DFT results

[N12] NiAlGe (F4̄3m, No. 216), at a pressure of 4 GPa: density of states N(E) averaged over approximately EF ± 0.2 eV = 0.315 states/eV per atom, Fermi velocity averaged over the Fermi surface = 9.569 10⁵ m/s
[HSE06 hybrid DFT] Pt₂AgZn (P4/mmm, No. 123): density of states N(E) averaged over approximately EF ± 0.2 eV = 0.263 states/eV per atom, Voigt–Reuss–Hill shear modulus = 55.24 GPa, VRH Young's modulus = 149.6 GPa, elastic tensor component C11 = 272.0 GPa, elastic tensor component C12 = 93.36 GPa, elastic tensor component C13 = 152.7 GPa